a Si vacancy with added 3 H near the interface of HfO2 on Si(001) (3.1 Å into the Si from interface 1, the upper (001) face of Si against HfO2) was studied in HSE (remark: one site in one model; not checked against measurements), where its binding energy of 3 H relative to free atoms (positive = bound), in charge state -1 before and after equals 8.72 eV and its binding energy relative to 3 free H atoms (positive if bound), Fermi level at the CBM of Si equals 8.53 eV.